Computed values

r2SCAN run on TiNb₄In (space group No. 65) finished: electron occupation of the 5p subshell per indium atom = 2.5, centre of gravity of the occupied In 5p states with respect to the Fermi energy = -2.49 eV
r2SCAN with spin–orbit coupling run on HfMnFeAl (space group No. 216) finished: orbital moment of Hf for a-axis magnetisation = -0.024 μB, orbital moment of Mn for a-axis magnetisation = -0.020 μB, orbital moment of Fe for a-axis magnetisation = 0.037 μB
r2SCAN run on Yb₇Co₄InGe₁₂ (space group No. 83) finished: closest Co–Ge contact distance = 2.32 angstrom, closest Yb–Ge contact distance = 2.93 angstrom, closest In–Ge contact distance = 2.97 angstrom
r2SCAN+rVV10 run on ZnIn₆Sb₂ (space group No. 189) finished: atomic volume = 26 Å³/atom
r2SCAN run on AgZn₄Ga₄ (space group No. 139) finished: absorptive part of the interband relative permittivity at 3 eV = 6.6, absorptive part of the interband relative permittivity at 5 eV = 1.5
r2SCAN with spin–orbit coupling run on C₂₂H₁₂N₂O₂S (space group No. 2) finished: valence-band spin splitting Δ_v = 0.00 meV, valence-band spin-splitting coefficient α = 0.00 eV Å, CB spin splitting = 0.00 meV, conduction-band spin-splitting constant α = 0.00 eV Å
r2SCAN run on Pd6TeSe (space group Amm2) finished: Te-site V_zz = 6.33 ×10²¹ V/m², η_Q(Te) = 0.31, Se-site V_zz = -7.73 ×10²¹ V/m², η_Q(Se) = 0.35
r2SCAN+rVV10 run on C₃₀H₁₆Cl₂CuN₄O₄ (space group No. 2) finished: Cu-site V_zz = -9.59 ×10²¹ V/m², η_Q(Cu) = 0.04, absolute value of the nuclear quadrupole coupling constant of copper = 51.0 MHz, position of the highest-frequency peak in the copper NQR spectrum = 25.5 MHz, Cl-site V_zz = 14.5 ×10²¹ V/m², η_Q(Cl) = 0.13
r2SCAN+rVV10 run on TlAuSe (space group Imma) finished: DOS at the Fermi level (SOC included) = 0.04 per eV per atom
r2SCAN+U run on Cu₃Ga₂(SeO₃)₆ (space group No. 14) finished: electron occupation of the 4p subshell per selenium atom = 2.1, centroid of the occupied Se 4p PDOS (E_VBM = 0) = -4.91 eV, electron occupation of the 2p subshell per oxygen atom = 4.9, centroid of the occupied O 2p PDOS (E_VBM = 0) = -2.98 eV
r2SCAN run on YScTeS (space group No. 160) finished: solar absorptance at zero transmittance = 53 %, visible transmittance T_vis at a film thickness of 10 nm = 44 %, width of the hyperbolic region = 0.00 eV, mean imaginary dielectric constant ε₂ due to interband transitions at wavelengths of 800 to 2500 nm = 32
r2SCAN run on La₃Y₂NpN₆ (space group No. 12) finished: largest sphere-integrated spin magnetisation = 2.63 μB